DFT results

Mn2Pd8S (space group P4/mmm) by r2SCAN => absorption of a small sphere in water (400 to 700 nm) 15 μm²/μm³, absorption of a small sphere in water (700 to 1350 nm) 4.8 μm²/μm³
Ag3Bi4S8 (space group C2/m) by r2SCAN => absorption of a small sphere in water (400 to 700 nm) 10 μm²/μm³, absorption of a small sphere in water (700 to 1350 nm) 3.8 μm²/μm³